First-principles data

Compound  Space group  System  Method  Result  observed
ZrGeO4  I41/amd  temperature: 300  DFT-r2SCAN  lattice thermal conductivity κL in the c direction at 300 K from the phonon BTE with the r2SCAN functional 15.57 W m⁻¹ K⁻¹  -
orthorhombic Tb₃PS₂  Immm, #71  -  DFT-PBEsol  modulus of rigidity (G) 59 GPa; Young's modulus (Y) 148 GPa  -
Sn3Ge4Si  I-42m  temperature: 300  r2SCAN+rVV10  phonon thermal conductivity κph in the direction where it is highest, from the Boltzmann equation with r2SCAN at 300 K 24.24 W m⁻¹ K⁻¹; isotopically pure average lattice thermal conductivity at 300 K (r2SCAN, BTE) 25.49 W m⁻¹ K⁻¹; four-phonon scattering rate of heat-carrying phonons normalized to their total rate at 300 K (Boltzmann equation, r2SCAN functional) 9.5 %; phonon mean free path at 50% cumulative lattice thermal conductivity at 300 K (BTE, r2SCAN) 395.8 nm; r2SCAN phonon thermal conductivity in the a direction at 300 K from Boltzmann transport theory 24.24 W m⁻¹ K⁻¹; component of the lattice thermal conductivity tensor along b at 300 K (DFT-r2SCAN, BTE) 24.24 W m⁻¹ K⁻¹  -
zinc-blende BeS  F-43m, #216  -  r2SCAN+rVV10  E_f -1.24 eV atom⁻¹  formation enthalpy -233.9 kJ/mol (298 K)
monoclinic Sr₂La₃Nb₃O₁₄  P2₁, #4  -  DFT-r2SCAN  magnetic moment 0.00 μ_B/atom  -
trigonal Tl₃InSb₂Te₂Se₄  P-3m1, #164  -  DFT-HSE06  calculated smallest direct gap 0.60 eV  -
rhombohedral PtBe₃Al₂  R3m, #160  -  DFT-r2SCAN  modulus of rigidity (G) 55 GPa; Young's modulus (Y) 147 GPa  -
cubic Hf₂TaCo₂₀B₆  Fm-3m, #225  -  DFT-r2SCAN  V/N 10.2 Å³/atom  -
HgSe2  Pa-3  -  DFT-HSE06  calculated band-gap energy 0.14 eV  -
rhombohedral Ge₂Si₃As  R-3m, #166  -  DFT-HSE06  calculated smallest direct gap 1.05 eV  -
tetragonal LiPdPtSb  P4/nmm, #129  -  DFT-r2SCAN  E_f -0.56 eV atom⁻¹  -
tetragonal BeSi₃As₂  I-4m2, #119  temperature: 300  DFT-r2SCAN  lattice thermal conductivity κL in the c direction at 300 K from the phonon BTE with the r2SCAN functional 51.83 W m⁻¹ K⁻¹  -